r2SCAN run on CdSb-type ZnSb(001) slab, 12.1 Å film finished: surface energy = 0.36 J/m^2
PBEsol run on iridarsenite (IrAs2), (010) face, 12.2 Å film finished: vacuum work function = 4.95 eV
r2SCAN+D3(BJ)-ATM run on ordered NbBr1.5Cl2.5 (P1) finished: ΔEf = -1.46 eV/atom
PBE run on ordered Hf0.5Ti0.5O2(001) slab (P2/c), 10.1 Å film finished: VBM depth below vacuum = 6.02 eV